Simulation summary

- Sc5Si2Sb2 [Cmce], 121Sb Mössbauer resonance: r2SCAN isomer shift against InSb (Sb) 1.30 mm/s, quadrupole coupling (Sb) 1.33 mm/s, field gradient Vzz (Sb) -3.03 ×10²¹ V/m², field gradient's asymmetry (Sb) 0.75
- Cu10Sb3 [P63/m], 121Sb Mössbauer spectrum: r2SCAN isomer shift against InSb (Sb) 0.91 mm/s, quadrupole coupling (Sb) -1.97 mm/s, field gradient Vzz (Sb) 4.49 ×10²¹ V/m², field gradient's asymmetry (Sb) 0.80
- FrSbF6 [R-3], 121Sb Mössbauer spectrum: r2SCAN isomer shift against InSb (Sb) 9.95 mm/s, quadrupole coupling (Sb) 0.51 mm/s, field gradient Vzz (Sb) -1.17 ×10²¹ V/m², field gradient's asymmetry (Sb) 0.00
- MnSb2N4H8S4 [C2/c], 121Sb Mössbauer resonance: r2SCAN+rVV10 isomer shift against InSb (Sb) -4.11 mm/s, quadrupole coupling (Sb) 11.33 mm/s, field gradient Vzz (Sb) -25.8 ×10²¹ V/m², field gradient's asymmetry (Sb) 0.47
- InSbSeS2 [P21/m], 121Sb Mössbauer resonance: r2SCAN+rVV10 isomer shift against InSb (Sb) -6.45 mm/s, quadrupole coupling (Sb) -8.77 mm/s, field gradient Vzz (Sb) 20.0 ×10²¹ V/m², field gradient's asymmetry (Sb) 0.92
- La3RuSb [Pnma], 121Sb Mössbauer spectrum: r2SCAN+rVV10 isomer shift against InSb (Sb) 1.33 mm/s, quadrupole coupling (Sb) 0.58 mm/s, field gradient Vzz (Sb) -1.33 ×10²¹ V/m², field gradient's asymmetry (Sb) 0.38
- Ca2BiSb [R3m], 121Sb Mössbauer resonance: r2SCAN+rVV10 isomer shift against InSb (Sb) 0.63 mm/s, quadrupole coupling (Sb) -18.16 mm/s, field gradient Vzz (Sb) 41.4 ×10²¹ V/m², field gradient's asymmetry (Sb) 0.00
- Pd5TlSb [P4/mmm], 121Sb Mössbauer resonance: r2SCAN isomer shift against InSb (Sb) 2.18 mm/s, quadrupole coupling (Sb) 1.69 mm/s, field gradient Vzz (Sb) -3.85 ×10²¹ V/m², field gradient's asymmetry (Sb) 0.00
- PdPtAgSb [F-43m], 121Sb Mössbauer resonance: r2SCAN isomer shift against InSb (Sb) -0.23 mm/s, quadrupole coupling (Sb) 0.00 mm/s
- Fe2HfSb [P63/mmc], 121Sb Mössbauer spectrum: r2SCAN isomer shift against InSb (Sb) 2.90 mm/s, quadrupole coupling (Sb) -2.52 mm/s, field gradient Vzz (Sb) 5.76 ×10²¹ V/m², field gradient's asymmetry (Sb) 0.17
- CuSbTe3 [P21/m], 121Sb Mössbauer resonance: r2SCAN+rVV10 isomer shift against InSb (Sb) -5.14 mm/s, quadrupole coupling (Sb) 5.11 mm/s, field gradient Vzz (Sb) -11.7 ×10²¹ V/m², field gradient's asymmetry (Sb) 0.50
- K2YSbSe4 [P2/m], 121Sb Mössbauer resonance: r2SCAN+rVV10 isomer shift against InSb (Sb) -8.34 mm/s, quadrupole coupling (Sb) -0.83 mm/s, field gradient Vzz (Sb) 1.88 ×10²¹ V/m², field gradient's asymmetry (Sb) 0.65
- SrZn3Sb3 [R-3], 121Sb Mössbauer resonance: r2SCAN+rVV10 isomer shift against InSb (Sb) 0.36 mm/s, quadrupole coupling (Sb) 4.73 mm/s, field gradient Vzz (Sb) -10.8 ×10²¹ V/m², field gradient's asymmetry (Sb) 0.86
- Ba6Sb2AsI3 [C2/m], 121Sb Mössbauer resonance: r2SCAN+rVV10 isomer shift against InSb (Sb) 1.17 mm/s, quadrupole coupling (Sb) -2.08 mm/s, field gradient Vzz (Sb) 4.74 ×10²¹ V/m², field gradient's asymmetry (Sb) 0.00
- YIrSb [Pnma], 121Sb Mössbauer spectrum: r2SCAN isomer shift against InSb (Sb) 2.43 mm/s, quadrupole coupling (Sb) -2.97 mm/s, field gradient Vzz (Sb) 6.78 ×10²¹ V/m², field gradient's asymmetry (Sb) 0.31
- La6Sn2SbTe3 [C2/m], 121Sb Mössbauer resonance: r2SCAN+rVV10 isomer shift against InSb (Sb) 1.17 mm/s, quadrupole coupling (Sb) -1.00 mm/s, field gradient Vzz (Sb) 2.29 ×10²¹ V/m², field gradient's asymmetry (Sb) 0.66
- Zn2Sb [C2/m], 121Sb Mössbauer spectrum: r2SCAN isomer shift against InSb (Sb) -2.21 mm/s, quadrupole coupling (Sb) -7.33 mm/s, field gradient Vzz (Sb) 16.7 ×10²¹ V/m², field gradient's asymmetry (Sb) 0.79
- CaRh6SbAs3 [P-6m2], 121Sb Mössbauer resonance: r2SCAN isomer shift against InSb (Sb) 2.78 mm/s, quadrupole coupling (Sb) 0.72 mm/s, field gradient Vzz (Sb) -1.65 ×10²¹ V/m², field gradient's asymmetry (Sb) 0.00
- SrPd2SnSb [P4/nmm], 121Sb Mössbauer resonance: r2SCAN isomer shift against InSb (Sb) 1.31 mm/s, quadrupole coupling (Sb) -1.88 mm/s, field gradient Vzz (Sb) 4.30 ×10²¹ V/m², field gradient's asymmetry (Sb) 0.00
- BaLaNi2Sb2 [P-3m1], 121Sb Mössbauer spectrum: r2SCAN+rVV10 isomer shift against InSb (Sb) 1.90 mm/s, quadrupole coupling (Sb) 3.16 mm/s, field gradient Vzz (Sb) -7.20 ×10²¹ V/m², field gradient's asymmetry (Sb) 0.00
- EuYb2SbBr3 [P4/mmm], 121Sb Mössbauer resonance: r2SCAN+rVV10 isomer shift against InSb (Sb) 1.77 mm/s, quadrupole coupling (Sb) 1.79 mm/s, field gradient Vzz (Sb) -4.09 ×10²¹ V/m², field gradient's asymmetry (Sb) 0.00
- Ti6GeSb2 [P-62m], 121Sb Mössbauer resonance: r2SCAN isomer shift against InSb (Sb) 2.28 mm/s, quadrupole coupling (Sb) -2.06 mm/s, field gradient Vzz (Sb) 4.70 ×10²¹ V/m², field gradient's asymmetry (Sb) 0.00
- AuSbO4 [Cmmm], 121Sb Mössbauer resonance: r2SCAN+rVV10 isomer shift against InSb (Sb) 7.46 mm/s, quadrupole coupling (Sb) 7.12 mm/s, field gradient Vzz (Sb) 16.2 ×10²¹ V/m², field gradient's asymmetry (Sb) 0.99
- ordered LaPt2Sb0.5As1.5 [P-4m2], 121Sb Mössbauer resonance: r2SCAN isomer shift against InSb (Sb) 0.31 mm/s, quadrupole coupling (Sb) 5.47 mm/s, field gradient Vzz (Sb) -12.5 ×10²¹ V/m², field gradient's asymmetry (Sb) 0.00
- CaWSbO6 [C2/c], 121Sb Mössbauer resonance: r2SCAN isomer shift against InSb (Sb) 6.19 mm/s, quadrupole coupling (Sb) 3.81 mm/s, field gradient Vzz (Sb) -8.69 ×10²¹ V/m², field gradient's asymmetry (Sb) 0.60
- CaY2Sb2 [P4/mbm], 121Sb Mössbauer resonance: r2SCAN+rVV10 isomer shift against InSb (Sb) 1.48 mm/s, quadrupole coupling (Sb) -0.29 mm/s, field gradient Vzz (Sb) 0.65 ×10²¹ V/m², field gradient's asymmetry (Sb) 0.09
- Ca2AgSb [Fm-3m], 121Sb Mössbauer resonance: r2SCAN+rVV10 isomer shift against InSb (Sb) 0.74 mm/s, quadrupole coupling (Sb) 0.00 mm/s
- YMgSb [I4/mmm], 121Sb Mössbauer resonance: r2SCAN+rVV10 isomer shift against InSb (Sb) 1.72 mm/s, quadrupole coupling (Sb) -0.89 mm/s, field gradient Vzz (Sb) 2.03 ×10²¹ V/m², field gradient's asymmetry (Sb) 0.00
- Ba5Ge2Sb [I4/mcm], 121Sb Mössbauer resonance: r2SCAN isomer shift against InSb (Sb) 1.17 mm/s, quadrupole coupling (Sb) -2.94 mm/s, field gradient Vzz (Sb) 6.71 ×10²¹ V/m², field gradient's asymmetry (Sb) 0.00
- SrCu2AgSb2 [P-3m1], 121Sb Mössbauer spectrum: r2SCAN isomer shift against InSb (Sb) 0.86 mm/s, quadrupole coupling (Sb) 2.82 mm/s, field gradient Vzz (Sb) -6.43 ×10²¹ V/m², field gradient's asymmetry (Sb) 0.00
- Ti4CrSb2 [I4/mcm], 121Sb Mössbauer resonance: r2SCAN isomer shift against InSb (Sb) 1.01 mm/s, quadrupole coupling (Sb) -4.89 mm/s, field gradient Vzz (Sb) 11.1 ×10²¹ V/m², field gradient's asymmetry (Sb) 0.22
- CsHgSbCl6 [P312], 121Sb Mössbauer resonance: r2SCAN+rVV10 isomer shift against InSb (Sb) -10.88 mm/s, quadrupole coupling (Sb) 0.05 mm/s, field gradient Vzz (Sb) -0.108 ×10²¹ V/m², field gradient's asymmetry (Sb) 0.00